amorphous In-Zn mixed oxide with a molar In-to-Zn ratio of 1:5, O atom (bonded to 4 Zn at 1.99 to 2.05 Å), defect-free, quenched sample 4
functional: r2SCAN
remark: such values missed their lab check; a learned potential made the glass; the sign means little, as η is near 1
oxygen-17 quadrupolar coupling C_Q: -1.43 MHz
EFG asymmetry parameter η: 0.97

zircon-type hafnium silicate, F dopant on an O site next to the O vacancy, charge -2, spin 1/2, about Cs symmetry, nucleus: O with 1 Si at 1.64 Å and 2 Hf at 2.05 to 2.32 Å, 2.32 Å from the atom with the most spin, mean of 2 alike
functional: DD-PBE0 on HSE06 geometries
¹⁷O Fermi contact term: -2.63 MHz
uniaxial hyperfine constant b of the oxygen-17 nucleus (A∥ = a + 2b): -2.75 MHz
¹⁷O CQ: -3.44 MHz
Voronoi atomic spin population ρ: 0.024 electrons

Si-rich hydrogenated amorphous silicon nitride (a-SiN:H, 13 at.% H, Si₅₂N₅₆H₁₆ supercell), reaction Si-H + HBr → Si-Br + H2 of one molecule with one Si-H bond, at one 1.48 Å bond picked for a low transition state, with the attacked Si bonded to 1 H and 3 N, and the leaving H to 1 Si, in the product
functional: r²SCAN+rVV10
remark: the glass is a bond-switching model
Bader effective charge of the Si being attacked: 2.99 e
net Bader charge on the reacting molecule's Br: -0.70 e

conversion of Ta(NH)I₃* to Ta(HI)NI₂* on N-terminated ε-TaN(101̄1)
functional: harmonic transition-state theory on RPBE//rev-vdW-DF2
remark: a pose with a barely broken bond is lower; the path's real top is probably higher; only an estimate, as no saddle converged
log10 of the forward rate coefficient in s⁻¹ at 200 °C: 4.6
log10 of the forward rate coefficient in s⁻¹ at 300 °C: 6.2
log10 of the forward rate coefficient in s⁻¹ at 400 °C: 7.3